Calculated properties

Calculations on an AlGa$_{2}$As$_{3}$(010) slab in Imm2, #44 (6.1 Å film) with PBE+D3 (remark: doubtful: it includes the strain energy of another functional's geometry) yield a surface formation energy of 0.78 J/m^2.
Calculations on the (11-20) surface of Ga2Al2As3Sb in R3m (6.2 Å film) with DFT-PBE yield a surface formation energy of 0.58 J/m^2.